First-principles data

CdMg3O2S2 (space group C2) was studied in r²SCAN, where its mean distance from the Cd site to its 2 nearest neighbours equals 2.257 Å. Within r²SCAN, CdMg2N2 (space group I4/mmm) (remark: doubtful) is found to have a mean distance from the Cd site to its 2 nearest neighbours of 2.065 Å.